DFT results

| Crystal | Symmetry | Case | Theory | Remark | Result |
|---|---|---|---|---|---|
| Zr$_3$Ti$_3$GaSb$_2$ | P$\bar{6}$2m, No. 189 | Pb replacing Sb ($\mathrm{Pb_{Sb}}$), 1/6 substitution | MS0 | - | N(E) within ~0.4 eV of E$_F$ 0.602 states/eV per atom |
| In$_8$PAs$_6$Sb | Cm, No. 8 | Ti replacing In ($\mathrm{Ti_{In}}$) (site 8 of 8), 1/16 substitution | HSE06 | - | computed largest energy gap near the Fermi level 0.373 eV; computed HOMO-LUMO gap 0.373 eV; net spin magnetization integrated over the cell 1 μ_B; largest atomic spin magnetic moment 0.890 μ_B |
| NiGa2Al | Cmcm | - | PBEsol+DMFT | - | largest screened d-shell local moment in the paramagnetic phase 0.037 μ_B; maximum instantaneous local moment of a d shell 0.970 μ_B; quasiparticle mass enhancement 1.055 |
| Ca$_2$IrRhZn$_4$ | Amm2, No. 38 | - | optB88-vdW | doubtful: it includes the strain energy of another functional's geometry | formation energy referenced to the Cmcm phases of CaRhZn$_2$ and CaIrZn$_2$ -0.094 meV per atom |
| SrRuGa | P4/nmm, No. 129 | - | r²SCAN | - | a 4.586 Å; c-axis length 6.782 Å; mass per unit volume 6.018 g cm⁻³; mean nearest-neighbor separation 2.703 Å; min. internuclear distance 2.496 Å |
| Ta$_4$N$_5$ | I4/m, No. 87 | Pb replacing Ta ($\mathrm{Pb_{Ta}}$), 1/16 substitution | BEEF-vdW | - | N(E) within ~0.4 eV of E$_F$ 0.210 states/eV per atom |
| IrInO$_4$ | I4$_1$md, No. 109 | neutral vacant Ir site ($\mathrm{Va_{Ir}}$), 24-atom host supercell | vdW-DF-cx | - | N(E) within ~0.4 eV of E$_F$ 0.556 states/eV per atom |
| HfZrS2Se2 | C2/m | sheet, 3 layers | rVV10 | - | electron effective mass m* 0.46 m_0 |
| InAl$_2$As$_3$ (010) surface | Cc, No. 9 | d$_{slab}$ = 12.3 Å | r2SCAN+D4 | - | VBM depth below vacuum 5.42 eV |
| magnesium iodide | P3m1, No. 156 | 2D sheet, 4-layer | HSEsol | - | computed smallest direct gap 4.755 eV |
| Zn4SSeTe2 | No. 25 | point defect Te_Zn[0] (next to 2 Se and 2 Te), supercell of 32 atoms | r2SCAN+D4 | - | net spin magnetization integrated over the cell 2 μ_B; largest atomic spin magnetic moment 0.630 μ_B |
| ordered GaSe$_{0.75}$S$_{0.25}$ | Pmc2$_1$, No. 26 | 2D sheet, 2-layer | HISS+SOC | - | computed smallest direct gap 2.879 eV |
| Hf4SnSe9Te | Cm | sheet, 1 layer | optPBE-vdW | - | VBM depth below vacuum 5.53 eV |
| AgNiO2 | - | (001) film, about 7 Å thick (on the ordered crystal's own axes), with Na for the outermost Ag | GGA-PBEsol | - | N(E) within ~0.2 eV of E$_F$ 0.506 states/eV per atom; spin polarisation of the electronic states near the Fermi level -67.16 %; largest atomic spin magnetic moment 0.355 μ_B |
| TaWS$_2$Se$_2$ | - | neutral vacant Se site ($\mathrm{Va_{Se}}$) (next to 1 Ta and 2 W) in a sheet, 36-atom host supercell | HSEsol | doubtful | work function φ 5.79 eV |
| Hf$_2$Zr$_2$Ni$_3$As$_8$ | P$\bar{4}$m2, No. 115 | Pb replacing As ($\mathrm{Pb_{As}}$) (site 4 of 4), 12.5% Pb-doped | WC | - | N(E) within ~0.4 eV of E$_F$ 0.509 states/eV per atom |
| Ga$_4$AlPSb$_4$ (11$\bar{2}$0) surface | R3m, No. 160 | d$_{slab}$ = 6.4 Å | HSE06 | - | VBM depth below vacuum 5.19 eV |
| IrRh$_2$Ni$_2$Al$_5$ (11$\bar{2}$0) surface | R3m, No. 160 | d$_{slab}$ = 4.2 Å | HSE06 | - | N(E) within ~0.2 eV of E$_F$ 0.381 states/eV per atom |
| Hf3Zr3C4N2 | P-3m1 | neutral Zr vacancy (next to 3 C and 3 N), 36-atom cell, from the pure elements | HSE06 | doubtful: it includes the strain energy of another functional's geometry | E$_f$ 6.98 eV |
| Ag$_2$TcI$_6$ | R$\bar{3}$, No. 148 | - | rev-vdW-DF2 | doubtful: it includes the strain energy of another functional's geometry | enthalpy of formation -0.37 eV atom⁻¹ |
| Nb4Ir5Zn | P4/mmm | - | r²SCAN | - | a 2.878 Å; c-axis length 18.60 Å; mass per unit volume 15.07 g cm⁻³; mean nearest-neighbor separation 2.740 Å; min. internuclear distance 2.636 Å |
| Ga$_6$AlAs$_7$ | Imm2, No. 44 | S replacing As ($\mathrm{S_{As}}$) (site 2 of 4), 1/14 substitution | r²SCAN | - | a 4.026 Å; b lattice parameter 28.08 Å; c-axis length 5.668 Å; mean dopant-site bond length (CN = 4) 2.471 Å; relative change in volume per atom 0.525 % |
| Ti$_2$NbVO$_8$ (010) surface | Imm2, No. 44 | d$_{slab}$ = 9.8 Å | r²SCAN | - | total magnetic moment per atom 0.17 μB per atom |
| ordered W$_{0.5}$Mo$_{0.5}$Pd$_2$ | P4/mmm, No. 123 | - | GGA-PBEsol | - | wavenumber of the lowest-lying optical phonon at the Brillouin zone centre (negative if imaginary) 68.29 1/cm |